a free-standing (100) film of 6 cation layers cut from polar orthorhombic (Pca21) HfO2, polar axis c, 1×2 cell, bare, doped with 1 Ca for Hf and 1 O vacancy per 51 Å² cell, dopants in the outermost cation layer by LDA on r2SCAN+rVV10 geometries (remark: not checked against measurements; the doped film is only metastable) -> E_sol(Ca) per Ca, rocksalt CaO absorbed, monoclinic HfO2 expelled -0.374 eV per Ca, ΔE_vac(doped) − ΔE_vac(undoped) with ΔE_vac taken as dopant-side face minus far face -0.86 eV
a free-standing (-111) film of 6 cation layers cut from monoclinic (P21/c) Hf0.5Zr0.5O2, Hf and Zr in alternate planes, bare, doped with 1 Ca for Hf and 1 O vacancy per 44 Å² cell, dopants in the outermost cation layer by one-shot HSE06 on r2SCAN+rVV10 orbitals and geometries (remark: not checked against measurements) -> E_sol(Ca) per Ca, rocksalt CaO absorbed, monoclinic HfO2 expelled -0.667 eV per Ca
isolated TiO2(101) slab of 6 cation layers cleaved from bulk anatase (I41/amd), 2×1, no adsorbates, 1 Ca_Ti + 1 V_O / 39 Å², dopants in the outermost cation layer by LDA on r2SCAN+rVV10 geometries (remark: not checked against measurements) -> solution energy (taking up rock-salt CaO and giving off rutile TiO2) 0.306 eV per Ca, ΔE_vac(doped) − ΔE_vac(undoped) with ΔE_vac taken as dopant-side face minus far face -1.44 eV
slab model of the tetragonal ZrO2 (101) surface (P42/nmc, free-standing, 6 cation layers), both faces clean, 1 O vacancy and 1 substitutional Ca (Zr site, mid-film) per 45 Å² cell, (hkl) in the 3.6 × 3.6 × 5.2 Å setting by r2SCAN+rVV10 (remark: not checked against measurements; the doped film is only metastable; includes a rearrangement of a face) -> E_sol(Ca) per Ca, rocksalt CaO absorbed, monoclinic ZrO2 expelled 0.237 eV per Ca, absolute difference in vacuum-level step between the doped and undoped films 0.29 eV